BaEr2NiO5 (space group Immm) by a search for hops corrected in HSE06 (with a learned potential, which alone relaxed some or all structures) → migration barrier for interstitial Cu along the easiest path, by HSE06 1.16 eV